Computed values

formula; symmetry; case; functional; average Bader charge of 2 Te atoms 4.9 Å from the defect center [e]; average Bader charge of 2 Te atoms 5.0 Å from the defect center [e]; average Bader charge of 2 Cd atoms 5.1 Å from the defect center [e]; Bader charge on a single Te atom at 5.8 Å from the defect centre [e]; Bader charge on a single Cd atom at 5.8 Å from the defect centre [e]
zincblende CdTe; F4̄3m, no. 216; substitutional Ag on the Cd site adjacent to substitutional P on the Te site, q = +2; r2SCAN meta-GGA; -0.58; -0.57; 0.60; -0.57; 0.60